La,Ce-codoped t-ZrO$_{2}$ (P42/nmc) with 12.5% La and 6.25% Ce on the cation sublattice and 3.12% of O sites vacant for charge compensation, no applied stress, one SQS realization with cell contents Zr$_{26}$La$_{4}$Ce$_{2}$O$_{62}$; HSE06 (remark: not checked against measurements; the tetragonal cell is distorted, and is tetragonal only on average); calculated E$_{gap}$ (counting any defect levels) 3.9 eV
lutetium-doped wurtzite AlN (8.33% of cation sites), zero stress, single Al$_{44}$Lu$_{4}$N$_{48}$ SQS, lowest-energy unconstrained switching path found, 48 f.u. reversed; HSE06 on r2SCAN+rVV10 geometries; calculated E$_{gap}$ (at the transition state) 4.7 eV
orthorhombic antipolar ZrO$_{2}$ (space group No. 61, Pbca) containing tin on 3.12% of its cation sites, no applied stress, one SQS realization with cell contents Zr$_{31}$SnO$_{64}$; HSE06 on r2SCAN+rVV10 geometries (remark: not checked against measurements); calculated E$_{gap}$ (counting any defect levels) 5.3 eV
monoclinic ZrO$_{2}$, space group P21/c, with Sc on 3.12% and Ta on 3.12% of cation sites, no applied stress, one SQS realization with cell contents Zr$_{30}$ScTaO$_{64}$; LDA (remark: not checked against measurements); calculated E$_{gap}$ (counting any defect levels) 3.5 eV
cubic zinc-blende AlN with 8.33% of the cations substituted by Mg and 8.33% by Si, no applied stress, one SQS realization with cell contents Al$_{40}$Mg$_{4}$Si$_{4}$N$_{48}$; r2SCAN (remark: the same calculation in HSE06 missed its lab check); calculated E$_{gap}$ (counting any defect levels) 3.0 eV
rutile TiO$_{2}$/ZrO$_{2}$ (001) superlattice, 5 and 1 cation planes in turn, stress-free, space group Cmcm; HSE06 on r2SCAN+rVV10 geometries (remark: not checked against measurements; the rutile cell can't hold a distortion that may lower it); calculated E$_{gap}$ 3.6 eV
beryllium-doped wurtzite ZnO (25% of cation sites), (0001)-oriented film at 0% biaxial strain, single Zn$_{36}$Be$_{12}$O$_{48}$ special quasirandom structure; HSE06 on r2SCAN+rVV10 geometries (remark: this method missed its lab check); calculated E$_{gap}$ (counting any defect levels) 3.4 eV
boron-doped wurtzite AlN (16.7% of cation sites), (0001) film, +2% biaxial strain, Al$_{40}$B$_{8}$N$_{48}$ SQS cell, homogeneous polarization switching via the h-BN-like structure; HSE06 on r2SCAN+rVV10 geometries; calculated E$_{gap}$ (at the transition state) 4.3 eV
ML SnS (SnS structure), biaxial strain: +1%, starting geometry for relaxation: polar; PBEsol with spin-orbit coupling (remark: not checked against measurements); calculated E$_{gap}$ 1.2 eV
(31-40) 180° domain wall in wurtzite BeO, IDB* model, kink interval 3½ cells, step mechanism: kink motion, biaxial strain (in the plane perpendicular to the polarization axis): -4%; HSE06 on r2SCAN+rVV10 geometries (remark: not checked against measurements; small changes of the gap are unreliable); calculated E$_{gap}$ (of a single domain, on the supercell's k-mesh) 10.1 eV; calculated E$_{gap}$ (with the walls, on the supercell's k-mesh) 10.2 eV; ΔE$_{v}$ (relative to single domain) -0.04 eV; conduction band edge relative to a single domain's 0.02 eV
wurtzite GaN with La on 8.33% of the cation sites, (0001) film at +3% biaxial strain, one quasi-random Ga44La4N48 cell, uniform polarization reversal through the layered hexagonal structure; HSE06 on r2SCAN+rVV10 geometries; calculated E$_{gap}$ (at the transition state) 2.5 eV
polar Pca2₁ ZrO$_{2}$ with cation-site Nb and anion-site N fractions of 3.12% and 1.56% respectively, no applied stress, one SQS realization with cell contents Zr$_{31}$NbO$_{63}$N; PBEsol (remark: not checked against measurements); calculated E$_{gap}$ (counting any defect levels) 3.2 eV
cubic zinc-blende AlN with 16.7% of the cations substituted by Sr and 16.7% by Sn, no applied stress, one SQS realization with cell contents Al$_{32}$Sr$_{8}$Sn$_{8}$N$_{48}$; HSE06 on r2SCAN+rVV10 geometries (remark: this method missed its lab check); calculated E$_{gap}$ (counting any defect levels) 1.9 eV
Ba-doped tetragonal (P42/nmc) HfO$_{2}$ with Ba on 3.12% of cation sites and compensating vacancies on 1.56% of O sites, on a (111) polar-phase template at +3% epitaxial strain, in its own energetically favored orientation, one Hf$_{31}$BaO$_{63}$ quasirandom configuration; LDA (remark: not checked against measurements; the tetragonal cell is distorted, and is tetragonal only on average); calculated E$_{gap}$ (counting any defect levels) 4.1 eV
cubic zinc-blende Al$_{0.75}$Sc$_{0.25}$N with 8.33% of the cations substituted by Zn and 8.33% by Si, no applied stress, one SQS realization with cell contents Al$_{28}$Sc$_{12}$Si$_{4}$Zn$_{4}$N$_{48}$; HSE06 on r2SCAN+rVV10 geometries (remark: this method missed its lab check); calculated E$_{gap}$ (counting any defect levels) 3.2 eV
antipolar orthorhombic (Pbca) HfO2 with Al on 6.25% of the cation sites, Y on 6.25% of the cation sites and compensating vacancies on 3.12% of the O sites, stress-free, one quasi-random Hf28Al2Y2O62 cell; r2SCAN+rVV10 (remark: not checked against measurements); calculated E$_{gap}$ (counting any defect levels) 4.6 eV
Sc-doped m-Hf$_{0.5}$Zr$_{0.5}$O$_{2}$ (P21/c), 18.8 cat% Sc, with 4.69% compensating O vacancies, no applied stress, one SQS realization with cell contents Hf$_{13}$Zr$_{13}$Sc$_{6}$O$_{61}$; HSE06 on r2SCAN+rVV10 geometries (remark: not checked against measurements); calculated E$_{gap}$ (counting any defect levels) 5.1 eV
perovskite SrTiO$_{3}$:Ba (4 Ba_Sr per 8 f.u.), one quasi-random cell, (110) film at +2% biaxial strain, space group Cc; DD-PBE0 on r2SCAN+rVV10 geometries (remark: not checked against measurements; for one orientation of the dopants); calculated E$_{gap}$ 3.8 eV
anatase TiO$_{2}$:Sn (5 Sn_Ti per 8 f.u.), single SQS, zero stress, space group P2; DD-PBE0 on r2SCAN+rVV10 geometries (remark: not checked against measurements); calculated E$_{gap}$ 5.0 eV
polar orthorhombic (Pca21) HfO2, (011) film at +3% biaxial strain; r2SCAN+rVV10 (remark: not checked against measurements); calculated E$_{gap}$ 5.0 eV
Ruddlesden–Popper (RP) compound Ca$_{3}$Ti$_{2}$O$_{7}$, (001) film at 0% biaxial strain, space group Cmc21; HSE06 on r2SCAN+rVV10 geometries (remark: not checked against measurements); calculated E$_{gap}$ 4.1 eV
perovskite CaTiO$_{3}$:Sn (2 Sn_Ti per 8 f.u.), single SQS, zero stress, space group P21; HSE06 on r2SCAN+rVV10 geometries (remark: not checked against measurements); calculated E$_{gap}$ 4.1 eV
Hf$_{0.5}$Zr$_{0.5}$O$_{2}$:Gd (Pca2₁, 6.25% cation-site substitution, 1.56% of O sites vacant for charge balance), on a (111) polar-phase template at -3% epitaxial strain, in its own energetically favored orientation, one Hf$_{15}$Zr$_{15}$Gd$_{2}$O$_{63}$ quasirandom configuration; HSE06 on r2SCAN+rVV10 geometries (remark: not checked against measurements; 4f levels left out); calculated E$_{gap}$ (counting any defect levels) 4.8 eV
tetragonal (P42/nmc) ZrO2 with Y on 6.25% of the cation sites and compensating vacancies on 1.56% of the O sites, clamped to the polar phase's (111) plane at +3% biaxial strain, in its own lowest orientation, one quasi-random Zr30Y2O63 cell; r2SCAN+rVV10 (remark: not checked against measurements; the tetragonal cell is distorted, and is tetragonal only on average); calculated E$_{gap}$ (counting any defect levels) 4.4 eV
polar orthorhombic (Pca21) ZrO2 with Y on 6.25% of the cation sites, Si on 3.12% of the cation sites and compensating vacancies on 1.56% of the O sites, stress-free, one quasi-random Zr29Y2SiO63 cell; HSE06 (remark: not checked against measurements); calculated E$_{gap}$ (counting any defect levels) 5.3 eV
monoclinic HfO$_{2}$, space group P21/c, with Ti substituted on 18.8% of the cation sublattice, no applied stress, one SQS realization with cell contents Hf$_{26}$Ti$_{6}$O$_{64}$; HSE06 (remark: not checked against measurements); calculated E$_{gap}$ (counting any defect levels) 4.7 eV
P21/c HfO$_{2}$ co-doped with 12.5% Gd and 6.25% Si on the cation sublattice, charge-compensated by vacancies on 3.12% of O sites, no applied stress, one SQS realization with cell contents Hf$_{26}$Gd$_{4}$Si$_{2}$O$_{62}$; HSE06 (remark: not checked against measurements; 4f levels left out); calculated E$_{gap}$ (counting any defect levels) 5.4 eV
Gd-substituted Al$_{0.83}$Sc$_{0.17}$N in the rocksalt structure (Gd cation-site fraction 16.7%), no applied stress, one SQS realization with cell contents Al$_{32}$Sc$_{8}$Gd$_{8}$N$_{48}$; HSE06 on r2SCAN+rVV10 geometries (remark: this method missed its lab check; 4f levels left out); calculated E$_{gap}$ (counting any defect levels) 2.1 eV
(10-10) 180° domain wall in wurtzite ZnS, IDB* in the zigzag configuration; HSE06 on r2SCAN+rVV10 geometries (remark: not checked against measurements; small changes of the gap are unreliable); calculated E$_{gap}$ (of a single domain, on the supercell's k-mesh) 3.4 eV; calculated E$_{gap}$ (with the walls, on the supercell's k-mesh) 3.4 eV; ΔE$_{v}$ (relative to single domain) -0.01 eV; conduction band edge relative to a single domain's 0.03 eV
Hf$_{0.5}$Zr$_{0.5}$O$_{2}$:Sr (Pca2₁, 6.25% cation-site substitution, 3.12% of O sites vacant for charge balance), (001)-oriented film at 0% biaxial strain, single Hf$_{15}$Zr$_{15}$Sr$_{2}$O$_{62}$ special quasirandom structure; PBEsol (remark: not checked against measurements); calculated E$_{gap}$ (counting any defect levels) 3.5 eV
boron-doped wurtzite GaN (16.7% of cation sites), (0001) film under +2% biaxial strain, one quasirandom Ga$_{40}$B$_{8}$N$_{48}$ supercell, lowest of the unconstrained polarization-reversal paths found, 48 f.u. reversed; HSE06 on r2SCAN+rVV10 geometries; calculated E$_{gap}$ (at the transition state) 3.4 eV
oxygen-deficient Al-doped rutile TiO$_{2}$ (4 Ti-site Al and 2 O vacancies in 12 f.u.), lowest arrangement found, stress-free, space group Pmma; DD-PBE0 on r2SCAN+rVV10 geometries (remark: not checked against measurements); calculated E$_{gap}$ 3.9 eV